Relaxed structures from a DFT study of these cases:
- an O vacancy with added 2 H near the interface of amorphous Al2O3 on SnO(001)
- an O vacancy near the interface of amorphous Al2O3 on SnO(001)

They can include metastable forms and reference structures, such as a clean host or a free molecule. Learned potentials proposed many of the starting structures, and made any amorphous part.

A periodic cell (Al50H2O122Sn48), relaxed in r2SCAN+rVV10:
222
Lattice="10.7281 0 0 0 10.7281 0 0 0 28.4067" pbc="T T T"
Sn 7.241 2.079 1.689
Sn 4.66 4.748 1.704
Sn 10.096 4.848 1.68
Sn 7.246 7.483 1.674
Sn 9.827 10.218 1.712
Sn 1.906 2.139 1.768
Sn 1.891 7.565 1.914
Sn 4.377 10.113 1.878
O 8.713 3.474 2.727
O 5.785 0.705 2.831
O 3.33 6.161 2.821
O 8.707 6.163 2.786
O 0.446 0.851 2.861
O 6.032 3.384 2.94
O 3.347 3.464 2.941
O 6.023 6.073 2.873
O 5.793 8.752 2.854
O 8.482 8.838 2.897
O 0.426 8.914 2.912
O 3.106 0.794 3.044
O 8.469 0.811 2.973
O 0.659 3.531 2.967
O 0.659 6.219 2.986
O 3.103 8.804 3.188
Sn 9.915 2.179 4.019
Sn 7.39 4.773 3.968
Sn 9.885 7.514 4.037
Sn 7.156 10.148 4.033
Sn 4.605 2.109 4.082
Sn 2.004 4.816 4.077
Sn 4.624 7.401 4.08
Sn 1.728 10.236 4.149
Sn 1.95 2.1 6.581
Sn 7.311 2.066 6.571
Sn 4.737 4.759 6.574
Sn 10.1 4.766 6.562
Sn 7.342 7.437 6.568
Sn 1.982 7.467 6.577
Sn 4.557 10.126 6.58
Sn 9.915 10.128 6.579
O 5.895 0.722 7.703
O 0.535 0.753 7.685
O 3.372 3.434 7.689
O 8.741 3.407 7.659
O 0.724 6.116 7.749
O 3.402 6.121 7.683
O 8.763 6.095 7.685
O 0.556 8.802 7.691
O 5.928 8.777 7.674
O 8.576 0.731 7.775
O 3.215 0.756 7.761
O 0.687 3.436 7.786
O 6.059 3.408 7.775
O 6.085 6.088 7.763
O 3.248 8.794 7.795
O 8.61 8.766 7.778
Sn 4.638 2.081 8.875
Sn 9.998 2.079 8.864
Sn 7.43 4.747 8.862
Sn 2.06 4.778 8.865
Sn 4.675 7.443 8.87
Sn 10.032 7.436 8.867
Sn 1.882 10.138 8.875
Sn 7.245 10.109 8.877
Sn 10.174 4.632 11.333
Sn 4.849 4.756 11.343
Sn 2.014 2.018 11.358
Sn 7.341 2.013 11.408
Sn 2.138 7.438 11.362
Sn 7.396 7.425 11.392
Sn 9.983 10.087 11.379
Sn 4.635 10.141 11.468
O 3.448 3.409 12.344
O 0.574 0.668 12.489
O 8.796 3.327 12.457
O 0.844 6.036 12.481
O 8.88 6.01 12.455
O 3.53 6.111 12.473
O 0.648 8.714 12.483
O 6.031 8.787 12.528
O 8.611 0.635 12.553
O 5.941 0.736 12.639
O 3.249 0.753 12.631
O 0.757 3.342 12.58
O 6.123 3.43 12.58
O 6.203 6.095 12.601
O 8.723 8.664 12.646
O 3.335 8.783 12.649
Sn 10.152 7.331 13.481
Sn 2.191 4.685 13.605
Sn 10.06 2.022 13.703
Sn 7.507 4.697 13.691
Sn 4.764 7.414 13.737
Sn 1.936 10.118 13.736
Sn 4.661 2.133 13.754
Sn 7.319 10.09 13.761
H 4.792 10.52 15.504
O 10.714 4.747 15.601
Al 10.674 6.703 16.044
O 1.752 6.39 16.373
H 3.262 8.765 16.429
Al 1.485 4.636 16.668
O 0.252 8.318 16.791
Al 9.566 4.402 16.918
O 9.045 6.11 16.887
Al 4.226 10.102 16.944
O 0.553 1.52 17.17
O 2.606 3.473 17.165
O 8.862 -0.001 17.284
O 8.607 2.971 17.3
Al 2.279 7.801 17.478
O 5.815 3.893 17.622
Al 9.676 1.531 17.734
Al 9.83 9.26 17.666
O 3.347 0.599 17.814
Al 2.135 1.927 17.764
O 8.237 8.476 17.934
O 5.613 9.361 17.902
O 0.202 4.565 18.067
Al 7.316 10.144 18.119
Al 7.03 2.847 18.266
Al 8.217 6.767 18.306
O 3.871 7.002 18.344
O 6.635 1.128 18.592
O 6.511 6.519 18.678
O 1.45 6.915 18.836
Al 5.336 7.848 18.836
O 2.41 9.191 18.761
Al 5.768 4.896 19.024
O 10.439 9.336 19.336
O 9.386 1.518 19.426
Al 0.274 5.711 19.428
Al 2.842 0.04 19.611
O 2.054 1.751 19.605
Al 3.012 6.084 19.647
O 9.238 6.073 19.591
O 7.072 3.916 19.779
O 7.551 10.02 19.935
Al 1.246 8.458 19.963
O 1.727 4.861 20.238
O 4.445 5.117 20.237
Al 6.276 0.657 20.355
O 4.406 0.39 20.505
O 5.481 8.248 20.602
Al 9.277 9.793 20.563
Al 1.93 3.119 20.741
O 0.281 7.172 20.901
Al 9.818 1.947 20.982
O 2.809 7.204 21.045
O 1.812 9.818 21.056
O 6.07 2.15 21.328
Al 9.231 6.515 21.392
O 8.663 8.287 21.368
Al 6.958 8.855 21.517
O 0.447 2.869 21.604
Al 7.115 3.707 21.572
O 9.857 0.295 21.713
O 3.452 3.037 21.659
Al 4.444 1.598 21.854
O 8.702 2.995 21.861
O 7.682 5.641 21.883
Al 4.287 7.764 21.866
Al 4.169 4.691 22.124
Al 1.319 6.267 22.09
O 6.654 10.541 22.053
O 10.414 5.394 22.348
O 4.816 6.314 22.642
Al 1.959 9.312 22.724
Al 9.971 3.726 22.946
O 5.839 4.158 22.948
O 2.484 5.115 22.877
O 3.717 9.049 22.936
Al 6.534 6.17 23.117
O 6.63 8.08 23.063
O 1.362 7.682 23.254
Al 10.342 0.439 23.437
O 4.207 0.923 23.469
Al 7.228 0.458 23.559
O 1.174 10.446 23.79
O 10.326 2.127 23.923
O 7.13 2.115 24.068
O 8.805 10.522 24.051
O 8.958 4.242 24.342
Al 4.52 9.807 24.319
Al 5.695 3.184 24.623
O 3.835 3.499 24.607
Al 2.503 4.659 24.608
O 6.987 6.463 24.808
O 6.266 10.234 24.768
Al 6.764 8.272 24.878
Al 3.569 1.661 25.026
Al 1.305 7.288 24.96
O 0.912 4.13 25.169
O 4.976 8.247 25.247
Al 8.227 2.822 25.399
O 2.744 6.265 25.413
O 10.526 6.558 25.474
Al 0.322 2.365 25.569
O 3.445 10.453 25.577
O 1.937 1.668 25.65
Al 9.935 4.863 25.7
O 5.135 1.855 25.818
O 1.279 8.761 25.825
Al 8.951 10.435 25.85
Al 1.522 10.572 25.793
O 6.808 3.86 25.857
O 10.537 0.428 25.981
O 8.324 8.699 25.98
O 7.873 1.027 26.349
Al 6.912 5.542 26.319
Al 4.168 7.051 26.3
Al 6.174 0.578 26.363
O 9.692 3.158 26.442
Al 9.444 7.394 26.678
O 8.609 5.816 26.846
O 5.408 6.073 26.975
Al 3.744 9.852 27.345
O 3.287 8.101 27.43
O 5.397 10.334 27.525
Al 1.453 8.559 27.632
O 2.007 10.279 27.67
O 10.531 7.997 27.893

A periodic cell (Al50H2O122Sn48, charge +2), relaxed in r2SCAN+rVV10:
222
Lattice="10.7281 0 0 0 10.7281 0 0 0 28.4067" pbc="T T T"
Sn 7.067 2.045 1.642
Sn 4.486 4.709 1.649
Sn 9.926 4.81 1.623
Sn 7.112 7.456 1.622
Sn 9.689 10.19 1.642
Sn 1.737 2.108 1.697
Sn 1.79 7.522 1.868
Sn 4.27 10.078 1.884
O 8.521 3.442 2.672
O 5.645 0.672 2.829
O 0.293 0.817 2.809
O 5.869 6.039 2.794
O 3.183 6.112 2.805
O 8.555 6.13 2.753
O 5.686 8.714 2.83
O 8.376 8.817 2.835
O 0.321 8.878 2.822
O 8.319 0.779 2.901
O 3.155 3.422 2.886
O 5.836 3.352 2.881
O 0.467 3.498 2.905
O 0.519 6.192 2.899
O 2.956 0.749 2.963
O 3.004 8.773 3.143
Sn 7.218 4.74 3.905
Sn 4.428 2.082 4.031
Sn 9.746 2.145 3.953
Sn 1.826 4.772 4.017
Sn 4.498 7.349 4.037
Sn 9.758 7.487 3.962
Sn 7.045 10.114 3.991
Sn 1.578 10.201 4.075
Sn 1.758 2.041 6.474
Sn 7.12 2.008 6.463
Sn 4.52 4.681 6.464
Sn 9.884 4.724 6.453
Sn 1.755 7.405 6.465
Sn 7.124 7.378 6.459
Sn 4.362 10.05 6.474
Sn 9.72 10.087 6.469
O 5.712 0.646 7.594
O 0.351 0.707 7.594
O 3.171 3.356 7.615
O 8.537 3.365 7.566
O 3.166 6.038 7.567
O 8.531 6.048 7.591
O 5.712 8.697 7.602
O 0.341 8.754 7.599
O 3.028 0.677 7.657
O 8.39 0.687 7.686
O 5.855 3.331 7.678
O 0.484 3.391 7.669
O 5.852 6.015 7.654
O 0.49 6.075 7.665
O 3.033 8.719 7.69
O 8.396 8.728 7.658
Sn 9.803 2.033 8.747
Sn 1.841 4.716 8.747
Sn 7.21 4.687 8.742
Sn 4.439 7.359 8.745
Sn 4.445 1.996 8.759
Sn 9.801 7.395 8.75
Sn 7.044 10.05 8.76
Sn 1.679 10.075 8.757
Sn 1.799 1.917 11.231
Sn 4.592 4.595 11.162
Sn 9.913 4.559 11.157
Sn 1.804 7.345 11.16
Sn 7.066 7.339 11.178
Sn 7.149 1.925 11.271
Sn 4.368 10.029 11.268
Sn 9.732 10.077 11.254
O 3.201 5.971 12.213
O 8.547 5.959 12.229
O 3.244 3.276 12.296
O 8.6 3.279 12.35
O 0.367 0.628 12.404
O 5.735 0.601 12.422
O 0.554 3.305 12.43
O 0.518 5.998 12.38
O 5.872 5.98 12.418
O 3.012 8.64 12.446
O 0.308 8.676 12.382
O 5.692 8.655 12.404
O 3.04 0.608 12.492
O 8.405 0.593 12.528
O 5.914 3.299 12.457
O 8.37 8.621 12.455
Sn 9.782 7.277 13.257
Sn 1.938 4.613 13.41
Sn 7.244 4.633 13.52
Sn 4.432 7.271 13.473
Sn 4.469 1.976 13.606
Sn 9.848 1.983 13.593
Sn 1.694 10.004 13.591
Sn 7.032 9.991 13.595
H 3.04 6.168 15.562
O 10.673 4.935 15.687
Al 9.977 6.636 15.822
O 2.408 6.273 16.302
H 3.447 8.79 16.516
Al 1.509 4.685 16.617
O 10.68 7.997 16.631
O 8.74 5.901 16.944
O 2.645 3.54 17.063
Al 9.636 4.37 17.096
O 3.585 0.826 17.224
O 0.659 1.581 17.263
O 8.972 10.668 17.337
Al 2.804 7.567 17.446
O 8.776 2.906 17.541
Al 2.321 1.951 17.639
Al 4.061 10.013 17.602
Al 9.88 9.133 17.651
O 5.899 3.905 17.762
Al 9.818 1.427 17.866
O 8.271 8.444 18.04
O 5.708 9.408 18.027
O 0.353 4.743 18.066
Al 7.427 10.173 18.214
Al 7.125 2.857 18.365
Al 8.306 6.74 18.43
O 4.168 7.028 18.461
O 6.784 1.15 18.713
O 1.7 7.113 18.723
O 6.658 6.516 18.896
O 2.919 9.497 18.899
Al 5.61 7.907 19.021
Al 5.944 4.9 19.164
O 10.695 9.332 19.243
Al 0.509 5.881 19.424
O 9.649 1.168 19.595
O 2.357 1.804 19.552
O 9.454 6.139 19.617
Al 3.288 6.133 19.783
O 7.282 3.942 19.851
Al 1.499 8.529 19.949
O 7.72 10.054 20.008
Al 2.946 0.181 20.063
O 1.97 4.957 20.149
O 4.66 5.167 20.378
Al 6.478 0.706 20.495
Al 9.548 10.012 20.488
O 4.579 0.491 20.67
Al 2.168 3.215 20.687
O 5.714 8.355 20.731
O 0.562 7.196 20.838
O 3.047 7.362 21.045
Al 10.045 1.942 21.082
O 1.916 9.874 21.139
O 6.277 2.23 21.412
Al 9.415 6.601 21.413
O 8.957 8.392 21.356
O 0.664 2.959 21.494
Al 7.259 8.948 21.596
O 3.632 3.123 21.699
Al 7.327 3.775 21.658
O 10.116 0.319 21.848
O 8.921 3.044 21.876
O 7.876 5.72 21.922
Al 4.668 1.738 21.989
Al 4.51 7.873 21.976
O 6.873 10.623 22.134
Al 1.476 6.348 22.159
Al 4.367 4.763 22.252
O 10.596 5.483 22.362
O 5.005 6.404 22.734
Al 2.115 9.372 22.831
O 2.659 5.213 22.897
Al 10.154 3.813 22.985
O 6.037 4.239 23.01
O 3.878 9.158 23.002
O 6.881 8.157 23.121
Al 6.742 6.255 23.183
O 1.502 7.753 23.289
Al 10.53 0.503 23.591
O 4.394 1.027 23.562
Al 7.393 0.543 23.66
O 10.588 2.237 23.898
O 1.397 10.548 23.862
O 7.298 2.211 24.13
O 8.959 10.613 24.132
O 9.117 4.313 24.362
Al 4.678 9.898 24.421
O 4.014 3.603 24.625
Al 5.869 3.276 24.709
Al 2.672 4.756 24.653
O 6.419 10.326 24.848
O 7.152 6.544 24.876
Al 6.931 8.358 24.944
Al 1.45 7.367 25.015
Al 3.742 1.751 25.12
O 1.071 4.243 25.177
O 5.136 8.319 25.275
O 2.9 6.36 25.441
Al 8.381 2.902 25.478
O 10.66 6.651 25.49
Al 0.51 2.484 25.582
O 2.11 1.781 25.729
Al 10.076 4.958 25.73
O 3.615 10.56 25.669
O 1.441 8.85 25.848
O 10.697 0.528 25.93
O 5.304 1.965 25.906
O 6.982 3.95 25.929
Al 9.103 10.519 25.932
Al 1.701 10.667 25.863
O 8.461 8.787 26.032
O 8.034 1.125 26.416
Al 7.061 5.631 26.391
Al 4.318 7.146 26.352
Al 6.329 0.676 26.467
O 9.87 3.243 26.46
Al 9.576 7.48 26.704
O 8.768 5.893 26.882
O 5.543 6.148 27.021
O 3.426 8.19 27.468
Al 3.885 9.946 27.475
O 5.555 10.404 27.598
Al 1.589 8.636 27.665
O 2.116 10.363 27.709
O 10.647 8.121 27.894

A periodic cell (Al50H2O122Sn48, charge +2), relaxed in r2SCAN+rVV10:
222
Lattice="10.7281 0 0 0 10.7281 0 0 0 28.4067" pbc="T T T"
Sn 7.128 1.993 1.678
Sn 1.785 2.056 1.738
Sn 4.556 4.648 1.68
Sn 9.984 4.763 1.663
Sn 7.167 7.396 1.66
Sn 9.724 10.146 1.689
Sn 1.818 7.471 1.872
Sn 4.298 10.02 1.87
O 8.589 3.393 2.706
O 5.682 0.61 2.825
O 5.931 5.979 2.835
O 3.239 6.061 2.802
O 8.616 6.082 2.79
O 5.715 8.659 2.83
O 0.337 0.769 2.853
O 5.907 3.29 2.927
O 3.224 3.364 2.912
O 0.533 3.452 2.943
O 0.575 6.141 2.941
O 0.354 8.828 2.851
O 8.406 8.762 2.879
O 3.001 0.688 2.989
O 8.359 0.732 2.957
O 3.036 8.712 3.147
Sn 7.281 4.685 3.95
Sn 9.801 2.099 4.001
Sn 1.897 4.726 4.046
Sn 9.813 7.437 4.006
Sn 7.066 10.059 4.018
Sn 4.485 2.012 4.056
Sn 4.539 7.3 4.05
Sn 1.63 10.139 4.106
Sn 7.188 1.968 6.547
Sn 9.98 4.673 6.543
Sn 7.235 7.333 6.547
Sn 1.826 1.974 6.554
Sn 4.618 4.626 6.552
Sn 1.872 7.336 6.554
Sn 4.44 9.99 6.554
Sn 9.799 10.033 6.551
O 8.615 3.324 7.648
O 0.414 0.642 7.685
O 3.09 0.61 7.739
O 5.774 0.601 7.671
O 3.25 3.288 7.678
O 3.288 5.972 7.678
O 5.972 5.968 7.733
O 8.65 6.008 7.69
O 0.445 8.692 7.654
O 5.815 8.654 7.672
O 8.454 0.647 7.761
O 0.56 3.325 7.759
O 5.932 3.287 7.784
O 0.612 6.008 7.754
O 3.137 8.648 7.792
O 8.499 8.682 7.765
Sn 4.514 1.941 8.843
Sn 9.874 1.982 8.834
Sn 1.941 4.643 8.841
Sn 7.309 4.644 8.84
Sn 4.564 7.304 8.842
Sn 9.923 7.343 8.842
Sn 1.761 10.006 8.839
Sn 7.126 10.009 8.844
Sn 1.882 1.874 11.298
Sn 10.047 4.529 11.341
Sn 2.015 7.205 11.337
Sn 9.824 10.001 11.313
Sn 7.223 1.931 11.397
Sn 4.713 4.574 11.383
Sn 7.253 7.29 11.368
Sn 4.503 9.945 11.362
O 3.326 3.187 12.396
O 0.508 8.59 12.367
O 0.43 0.542 12.453
O 3.113 0.534 12.528
O 5.806 0.572 12.53
O 8.677 3.253 12.505
O 8.743 5.943 12.468
O 5.888 8.64 12.521
O 8.468 0.562 12.582
O 0.633 3.203 12.558
O 0.723 5.889 12.562
O 3.386 5.874 12.563
O 6.061 5.962 12.614
O 3.202 8.563 12.592
O 8.568 8.611 12.643
O 5.99 3.27 12.668
Sn 10.019 7.272 13.42
Sn 2.042 4.461 13.646
Sn 1.79 9.951 13.613
Sn 4.529 1.893 13.695
Sn 9.942 1.901 13.685
Sn 7.383 4.594 13.722
Sn 4.622 7.264 13.711
Sn 7.157 9.979 13.692
O 10.507 4.777 15.61
Al 10.624 6.682 15.912
O 1.671 6.203 16.195
H 3.007 8.931 16.419
Al 1.264 4.451 16.735
O 0.433 8.295 16.715
O 8.955 6.367 16.833
Al 9.372 4.646 16.935
H 5.74 9.096 16.863
O 0.938 2.54 17.065
Al 2.228 7.547 17.167
O 9.497 0.283 17.321
O 8.692 3.072 17.302
O 3.45 1.047 17.366
Al 3.626 10.104 17.457
O 5.942 3.998 17.601
Al 10.165 9.361 17.643
Al 10.101 1.961 17.7
O 5.31 9.326 17.707
O 8.412 8.834 17.846
Al 2.513 2.387 17.936
O 2.725 4.199 17.868
O 0.027 4.806 18.084
O 3.85 6.988 18.085
Al 7.979 10.593 18.222
Al 7.154 2.965 18.26
Al 8.256 7.094 18.274
O 6.861 1.223 18.581
O 6.554 6.723 18.598
O 1.546 7.016 18.721
Al 5.204 7.842 18.843
O 2.792 9.58 18.91
Al 5.949 5.03 18.984
Al 3.036 5.627 19.076
O 10.713 9.378 19.328
O 9.909 1.828 19.383
Al 0.272 5.936 19.422
O 9.231 6.362 19.554
O 2.235 1.896 19.674
O 7.221 4.046 19.754
Al 1.574 8.44 19.993
O 7.916 10.268 19.964
Al 2.858 0.227 20.094
O 4.524 5.217 20.057
O 1.723 4.966 20.241
Al 6.466 0.735 20.403
O 4.547 0.562 20.546
O 5.567 8.417 20.525
Al 9.562 9.777 20.635
O 0.382 7.252 20.828
Al 2.034 3.285 20.871
O 2.863 7.421 20.926
Al 10.022 2.049 21.043
O 1.855 9.91 21.158
O 6.284 2.253 21.301
Al 9.309 6.589 21.404
O 8.779 8.365 21.398
O 3.649 3.173 21.583
Al 7.296 3.83 21.578
Al 7.071 8.901 21.561
O 10.01 0.374 21.716
O 0.657 2.882 21.811
O 8.894 3.135 21.823
Al 4.328 7.892 21.776
Al 4.664 1.777 21.905
O 7.769 5.73 21.862
Al 4.305 4.834 22.009
Al 1.451 6.33 21.978
O 6.731 10.583 22.027
O 10.517 5.477 22.285
O 4.938 6.439 22.47
O 2.63 5.197 22.758
Al 2.026 9.336 22.819
O 5.925 4.27 22.903
O 3.798 9.13 22.929
Al 10.146 3.826 23.03
Al 6.603 6.222 23.107
O 6.732 8.13 23.074
O 1.426 7.7 23.225
O 4.298 1.036 23.448
Al 10.378 0.465 23.491
Al 7.278 0.481 23.576
O 1.234 10.513 23.809
O 10.198 2.139 23.98
O 7.165 2.163 23.997
O 8.842 10.494 24.023
O 8.974 4.338 24.293
Al 4.581 9.822 24.361
Al 2.562 4.693 24.488
Al 5.75 3.23 24.626
O 3.895 3.544 24.569
O 0.899 4.151 24.836
O 7.009 6.492 24.803
O 6.308 10.27 24.766
Al 1.342 7.301 24.941
Al 6.813 8.301 24.9
Al 3.625 1.711 25.027
O 5.017 8.259 25.233
Al 8.32 2.85 25.308
O 2.776 6.265 25.36
Al 0.364 2.412 25.533
O 10.567 6.593 25.476
O 1.978 1.736 25.636
O 3.496 10.518 25.567
Al 9.912 4.939 25.673
O 5.191 1.912 25.818
O 6.896 3.88 25.823
O 1.348 8.787 25.783
Al 8.996 10.453 25.844
Al 1.579 10.614 25.809
O 10.582 0.452 25.944
O 8.351 8.73 25.981
O 7.935 1.08 26.278
Al 6.938 5.556 26.313
Al 4.194 7.058 26.285
Al 6.23 0.645 26.381
O 9.777 3.252 26.401
Al 9.472 7.436 26.683
O 8.633 5.862 26.821
O 5.417 6.056 26.943
O 3.325 8.124 27.401
Al 3.797 9.881 27.388
O 5.457 10.359 27.501
Al 1.5 8.579 27.607
O 2.044 10.304 27.645
O 10.566 8.065 27.859

A periodic cell (Al50H2O122Sn48), relaxed in r2SCAN+rVV10:
222
Lattice="10.7281 0 0 0 10.7281 0 0 0 28.4067" pbc="T T T"
Sn 6.973 2.113 1.723
Sn 4.381 4.782 1.732
Sn 9.8 4.87 1.713
Sn 7.033 7.5 1.709
Sn 9.606 10.258 1.72
Sn 1.631 2.194 1.765
Sn 1.701 7.597 1.916
Sn 4.203 10.152 1.935
O 8.402 3.495 2.757
O 5.565 0.736 2.885
O 8.239 0.828 2.945
O 0.206 0.89 2.869
O 5.718 3.415 2.935
O 3.038 3.497 2.943
O 5.767 6.099 2.865
O 3.079 6.195 2.857
O 8.453 6.183 2.854
O 0.417 6.265 2.92
O 5.608 8.777 2.868
O 0.253 8.945 2.867
O 8.303 8.872 2.89
O 2.877 0.816 2.971
O 0.352 3.572 2.961
O 2.935 8.859 3.149
Sn 9.648 2.206 4.049
Sn 7.098 4.799 4.017
Sn 4.319 2.149 4.109
Sn 1.71 4.852 4.098
Sn 4.399 7.432 4.114
Sn 9.678 7.556 4.052
Sn 6.962 10.174 4.072
Sn 1.505 10.277 4.141
Sn 7.087 2.014 6.512
Sn 1.728 2.057 6.518
Sn 4.482 4.681 6.523
Sn 9.844 4.739 6.513
Sn 1.719 7.412 6.517
Sn 7.087 7.373 6.515
Sn 4.331 10.048 6.516
Sn 9.689 10.101 6.512
O 5.681 0.644 7.624
O 0.319 0.727 7.625
O 8.498 3.373 7.609
O 3.122 6.044 7.609
O 8.486 6.059 7.649
O 5.676 8.689 7.642
O 0.306 8.773 7.636
O 2.996 0.68 7.682
O 8.362 0.695 7.724
O 5.817 3.327 7.715
O 0.449 3.409 7.701
O 3.135 3.359 7.664
O 5.808 6.009 7.697
O 0.443 6.093 7.711
O 2.998 8.726 7.729
O 8.359 8.74 7.681
Sn 4.408 1.991 8.828
Sn 9.767 2.042 8.813
Sn 1.797 4.723 8.822
Sn 7.166 4.685 8.819
Sn 4.397 7.364 8.814
Sn 9.758 7.42 8.82
Sn 1.643 10.091 8.815
Sn 7.007 10.058 8.821
Sn 4.66 4.47 11.138
Sn 9.987 4.47 11.112
Sn 1.882 7.219 11.11
Sn 7.126 7.214 11.123
Sn 1.901 1.831 11.174
Sn 7.248 1.824 11.212
Sn 4.463 9.904 11.195
Sn 9.832 10.006 11.167
O 3.255 5.841 12.22
O 8.606 5.868 12.223
O 3.322 3.164 12.349
O 8.682 3.193 12.341
O 3.148 0.486 12.439
O 5.84 0.479 12.375
O 0.472 0.559 12.366
O 0.634 3.231 12.401
O 5.998 3.17 12.442
O 0.588 5.928 12.411
O 5.928 5.862 12.423
O 3.073 8.514 12.422
O 5.753 8.537 12.396
O 8.42 8.533 12.397
O 0.365 8.62 12.351
O 8.512 0.502 12.502
Sn 9.838 7.219 13.203
Sn 1.998 4.508 13.402
Sn 4.493 7.164 13.448
Sn 7.319 4.523 13.497
Sn 1.778 9.907 13.53
Sn 7.124 9.883 13.544
Sn 4.571 1.829 13.565
Sn 9.935 1.886 13.551
H 3.047 6.252 15.472
O 10.681 4.935 15.644
Al 9.984 6.642 15.764
O 2.431 6.299 16.24
Al 1.553 4.684 16.501
H 3.478 8.812 16.489
O 10.691 7.968 16.647
O 8.753 5.899 16.913
Al 9.667 4.376 17.045
O 2.673 3.587 17.116
O 0.697 1.592 17.277
O 9.001 10.674 17.335
O 3.627 0.862 17.362
Al 2.828 7.566 17.399
O 8.808 2.915 17.536
Al 9.897 9.129 17.629
Al 4.08 10.013 17.582
Al 2.343 1.997 17.666
O 5.919 3.908 17.741
Al 9.847 1.436 17.853
O 0.384 4.758 18.011
O 8.283 8.45 18.031
O 5.73 9.418 18.016
Al 7.449 10.18 18.191
Al 7.152 2.868 18.337
Al 8.328 6.738 18.39
O 4.195 7.034 18.427
O 6.812 1.161 18.697
O 1.746 7.103 18.702
O 6.683 6.517 18.88
O 2.931 9.483 18.878
Al 5.636 7.909 18.992
Al 5.956 4.905 19.137
O 10.716 9.336 19.223
Al 0.526 5.883 19.368
O 9.681 1.172 19.588
O 2.346 1.826 19.578
O 9.472 6.143 19.589
Al 3.29 6.144 19.741
O 7.29 3.947 19.835
Al 1.527 8.535 19.918
Al 2.965 0.195 20.012
O 7.741 10.066 19.992
O 1.971 4.972 20.153
O 4.663 5.174 20.345
Al 6.492 0.715 20.472
Al 9.572 10.023 20.465
O 4.593 0.5 20.646
Al 2.172 3.236 20.695
O 5.734 8.362 20.705
O 0.579 7.205 20.804
O 3.067 7.368 21.019
Al 10.065 1.942 21.08
O 1.94 9.885 21.108
O 8.975 8.399 21.335
O 6.287 2.236 21.396
Al 9.438 6.609 21.38
O 0.672 2.976 21.51
Al 7.339 3.779 21.636
Al 7.278 8.958 21.571
O 3.648 3.136 21.688
O 10.132 0.319 21.842
O 8.933 3.05 21.854
O 7.894 5.728 21.897
Al 4.527 7.886 21.947
Al 4.676 1.742 21.969
Al 1.494 6.354 22.12
O 6.881 10.63 22.113
Al 4.382 4.778 22.219
O 10.611 5.496 22.341
O 5.024 6.415 22.699
Al 2.13 9.381 22.799
O 2.678 5.224 22.877
Al 10.172 3.821 22.96
O 6.048 4.25 22.986
O 3.893 9.166 22.981
O 6.896 8.164 23.096
Al 6.758 6.263 23.155
O 1.518 7.759 23.26
O 4.398 1.038 23.543
Al 7.395 0.541 23.644
Al 10.538 0.498 23.596
O 1.415 10.55 23.837
O 10.582 2.236 23.882
O 7.303 2.213 24.101
O 8.958 10.607 24.114
O 9.125 4.319 24.33
Al 4.676 9.896 24.42
O 4.022 3.608 24.613
Al 2.685 4.766 24.632
Al 5.875 3.278 24.688
O 7.155 6.546 24.849
O 6.419 10.327 24.827
Al 6.929 8.36 24.922
Al 1.458 7.378 24.993
Al 3.751 1.747 25.11
O 1.078 4.249 25.138
O 5.135 8.315 25.251
Al 8.391 2.903 25.448
O 2.903 6.366 25.425
O 10.664 6.658 25.454
Al 0.519 2.493 25.557
O 2.114 1.787 25.708
Al 10.077 4.967 25.701
O 3.625 10.576 25.663
O 1.468 8.851 25.834
O 10.704 0.519 25.882
O 5.317 1.969 25.886
O 6.994 3.953 25.898
Al 9.106 10.512 25.918
Al 1.718 10.665 25.857
O 8.453 8.786 26.001
O 8.041 1.127 26.386
O 9.878 3.249 26.428
Al 7.062 5.633 26.368
Al 4.315 7.159 26.35
Al 6.335 0.679 26.46
Al 9.573 7.483 26.674
O 8.774 5.893 26.839
O 5.541 6.142 26.98
O 3.432 8.202 27.472
Al 3.889 9.961 27.531
O 5.568 10.39 27.572
Al 1.586 8.644 27.678
O 2.111 10.376 27.689
O 10.633 8.154 27.841
